{"compound": "Cd12Ge17B8O58", "space_group": "No. 81", "method": "LAK", "E_f [eV atom⁻¹]": -1.93}